Computed values

According to r2SCAN+rVV10, an O vacancy near the interface of amorphous HfO2 on monolayer WSe2 (6.3 Å into the amorphous HfO2 from interface 2, at a site bonded to 3 Hf) (remark: one site in one model; one charge is only metastable; the defect moves or rebonds away from this site; not converged with the cell's size; a lower structure may be missing; the same calculation in HSE06 missed its lab check) has a transition level above valence band of monolayer WSe2 (+2/+1) of 3.62 eV.